Formula, Method, Remark, Thermochemical threshold at 0 K [eV]
the gas-phase dissociative ionization e⁻ + In(allyl)Me2 → InMe2⁺ + allyl + 2 e⁻, r2SCAN-D4//ωB97X-D3(BJ), not checked against measurements, 7.69
gas-phase DEA reaction SiFCl2 + e⁻ → SiCl2⁻ + F, CCSD(T)//ωB97X-D3(BJ), not checked against measurements, 3.46